First-principles data

Task: estimate the r2SCAN result for scandium orthoaluminate perovskite.
Answer: density 4.29 g/cm3, ΔE vs. competing phases 15 meV atom⁻¹ and crystal binding energy relative to isolated atoms 6.80 eV atom⁻¹
Measurements on ScAlO3 (Pnma) find a density of 4.28 g/cm³ (perovskite).

Q: What does optB86b-vdW give for Ba₁₇O₁₆ (I4/m, #87)?
A: The density is 6.00 g/cm3, the ΔE vs. competing phases is 14 meV atom⁻¹ and the electronic density of states at the Fermi level N(EF) is 0.14 per eV per atom.

Task: estimate the r2SCAN result for thallic chloride (Fddd, #70).
Answer: density 4.33 g/cm3, ΔE vs. competing phases -91 meV atom⁻¹ and crystal binding energy relative to isolated atoms 2.37 eV atom⁻¹
In the lab, TlCl3 (C2/m) shows a density of 4.7 g/cm³ (298 K) and a cohesive energy of 209 kcal/mol (298 K).

Task: estimate the r2SCAN+rVV10 result for NaCuAl₂Te₄ (I4̄, #82).
Answer: density 4.48 g/cm3, ΔE vs. competing phases 61 meV atom⁻¹ and crystal binding energy relative to isolated atoms 3.39 eV atom⁻¹

Task: estimate the r2SCAN result for IrPS (Pmn21).
Answer: density 9.03 g/cm3, ΔE vs. competing phases 46 meV atom⁻¹ and crystal binding energy relative to isolated atoms 5.33 eV atom⁻¹
As measured, IrPS (pyrite type) has a density of 9.4 g/cm³ (298 K, X-ray density).

Task: estimate the r2SCAN+D4 result for Li3GaF6 (P21/c).
Answer: density 3.59 g/cm3

Q: What does r2SCAN+U give for V₂Mo₂O₁₁ (P1, #1)?
A: The density is 3.96 g/cm3 and the ΔE vs. competing phases is 21 meV atom⁻¹.

Q: What does r2SCAN give for MgZn2As2 (P-3m1)?
A: The density is 5.33 g/cm3, the ΔE vs. competing phases is -20 meV atom⁻¹ and the crystal binding energy relative to isolated atoms is 2.51 eV atom⁻¹.

Q: What does r2SCAN+U give for nickelic oxide (R3̄, #148)?
A: The density is 6.04 g/cm3 and the ΔE vs. competing phases is 41 meV atom⁻¹.
When Ni2O3 (phase not stated) is measured, the density is 4.83 g/cm³.

Task: estimate the PBEsol result for GeAs (Fm-3m).
Answer: density 6.42 g/cm3, ΔE vs. competing phases 77 meV atom⁻¹ and electronic density of states at the Fermi level N(EF) 0.34 per eV per atom
When GeAs (tetragonal high-pressure phase (distorted NaCl), quenched, I4mm) is measured, the density is 6.1 g/cm³ (X-ray density).

Q: What does r2SCAN give for Sc₄TiNb₄N₂ (I4/mmm, #139)?
A: The density is 5.73 g/cm3, the ΔE vs. competing phases is 83 meV atom⁻¹, the crystal binding energy relative to isolated atoms is 5.82 eV atom⁻¹ and the electronic density of states at the Fermi level N(EF) is 0.93 per eV per atom.

Task: estimate the r2SCAN result for VFe₄CoSi₂ (R3m, #160).
Answer: density 7.30 g/cm3, crystal binding energy relative to isolated atoms 4.99 eV atom⁻¹ and electronic density of states at the Fermi level N(EF) 0.649 per eV per atom

Q: What does r2SCAN give for Y₅Sn₂Te₅ (I4/mmm, #139)?
A: The density is 6.12 g/cm3, the ΔE vs. competing phases is 52 meV atom⁻¹, the crystal binding energy relative to isolated atoms is 4.58 eV atom⁻¹ and the electronic density of states at the Fermi level N(EF) is 0.31 per eV per atom.

Q: What does r2SCAN give for Sc₃ZnN (Pm3̄m, #221)?
A: The density is 4.21 g/cm3, the ΔE vs. competing phases is 11 meV atom⁻¹, the crystal binding energy relative to isolated atoms is 4.77 eV atom⁻¹ and the electronic density of states at the Fermi level N(EF) is 0.23 per eV per atom.

Q: What does r2SCAN give for AlSiC2 (P-4m2)?
A: The density is 2.92 g/cm3, the ΔE vs. competing phases is 334 meV atom⁻¹, the crystal binding energy relative to isolated atoms is 5.78 eV atom⁻¹ and the electronic density of states at the Fermi level N(EF) is 0.26 per eV per atom.

Task: estimate the r2SCAN result for YSnI (P4/nmm, #129).
Answer: density 5.91 g/cm3, ΔE vs. competing phases 101 meV atom⁻¹, crystal binding energy relative to isolated atoms 3.90 eV atom⁻¹ and electronic density of states at the Fermi level N(EF) 0.26 per eV per atom

Task: estimate the r2SCAN+U result for BaMo₂O₄ (Pnma, #62).
Answer: density 6.89 g/cm3 and ΔE vs. competing phases 81 meV atom⁻¹

Task: estimate the r2SCAN+rVV10 result for KLiZn2As2 (P-3m1).
Answer: density 4.39 g/cm3, ΔE vs. competing phases 32 meV atom⁻¹ and crystal binding energy relative to isolated atoms 2.58 eV atom⁻¹

Task: estimate the r2SCAN result for phosphoryl nitride (Cc, #9).
Answer: density 2.69 g/cm3, ΔE vs. competing phases -53 meV atom⁻¹ and crystal binding energy relative to isolated atoms 4.95 eV atom⁻¹

Task: estimate the r2SCAN result for MgWC₂ (R3̄m, #166).
Answer: density 8.89 g/cm3, ΔE vs. competing phases 324 meV atom⁻¹, crystal binding energy relative to isolated atoms 5.99 eV atom⁻¹ and electronic density of states at the Fermi level N(EF) 0.19 per eV per atom

Q: What does r2SCAN+rVV10 give for calcium dioxide (I4₁/acd, #142)?
A: The density is 3.19 g/cm3, the ΔE vs. competing phases is 45 meV atom⁻¹ and the crystal binding energy relative to isolated atoms is 4.82 eV atom⁻¹.
In experiments on CaO2 (I4/mmm), the density is 3.23 g/cm³.

Task: estimate the r2SCAN result for YCuSi (P6₃/mmc, #194).
Answer: density 5.37 g/cm3, ΔE vs. competing phases -66 meV atom⁻¹, crystal binding energy relative to isolated atoms 4.96 eV atom⁻¹ and electronic density of states at the Fermi level N(EF) 0.41 per eV per atom

Q: What does rev-vdW-DF2 give for tantalum disulphide (P2₁/m, #11)?
A: The density is 7.02 g/cm3, the ΔE vs. competing phases is 16 meV atom⁻¹ and the electronic density of states at the Fermi level N(EF) is 0.31 per eV per atom.
Experimentally, TaS2 (hexagonal, P63/mmc) has a density of 6.86 g/cm³.

Q: What does r2SCAN give for Li₄CuZnSi₂ (P6̄m2, #187)?
A: The density is 2.91 g/cm3, the ΔE vs. competing phases is 21 meV atom⁻¹, the crystal binding energy relative to isolated atoms is 2.91 eV atom⁻¹ and the electronic density of states at the Fermi level N(EF) is 0.14 per eV per atom.

Task: estimate the r2SCAN result for Sr₃FeVReO₉ (P3̄m1, #164).
Answer: density 6.50 g/cm3, ΔE vs. competing phases 41 meV atom⁻¹, crystal binding energy relative to isolated atoms 5.81 eV atom⁻¹ and electronic density of states at the Fermi level N(EF) 0.28 per eV per atom

Q: What does r2SCAN+rVV10 give for KLi₁₁B₂P₂(PO₄)₄ (Imm2, #44)?
A: The density is 2.26 g/cm3, the ΔE vs. competing phases is 110 meV atom⁻¹ and the crystal binding energy relative to isolated atoms is 4.98 eV atom⁻¹.

Q: What does r2SCAN give for Ti₃AlN (Pm3̄m, #221)?
A: The density is 4.41 g/cm3, the crystal binding energy relative to isolated atoms is 5.52 eV atom⁻¹ and the electronic density of states at the Fermi level N(EF) is 0.776 per eV per atom.

Q: What does r2SCAN give for La₃YSi₈ (P4̄m2, #115)?
A: The density is 4.76 g/cm3, the ΔE vs. competing phases is 26 meV atom⁻¹, the crystal binding energy relative to isolated atoms is 5.10 eV atom⁻¹ and the electronic density of states at the Fermi level N(EF) is 0.45 per eV per atom.

Task: estimate the r2SCAN result for Ti₂B₂N (R3̄m, #166).
Answer: density 4.88 g/cm3, crystal binding energy relative to isolated atoms 6.67 eV atom⁻¹ and electronic density of states at the Fermi level N(EF) 0.337 per eV per atom

Task: estimate the r2SCAN+rVV10 result for AgScTeSe (P3m1).
Answer: density 6.29 g/cm3, ΔE vs. competing phases 69 meV atom⁻¹ and crystal binding energy relative to isolated atoms 4.23 eV atom⁻¹

Task: estimate the r2SCAN+rVV10 result for Pt₅Te₆ (R3̄m, #166).
Answer: density 11.20 g/cm3, ΔE vs. competing phases 1 meV atom⁻¹, crystal binding energy relative to isolated atoms 4.54 eV atom⁻¹ and electronic density of states at the Fermi level N(EF) 0.35 per eV per atom

Q: What does r2SCAN+rVV10 give for Sr₃LuBi₃ (P2₁3, #198)?
A: The density is 7.39 g/cm3, the ΔE vs. competing phases is 7 meV atom⁻¹ and the crystal binding energy relative to isolated atoms is 3.63 eV atom⁻¹.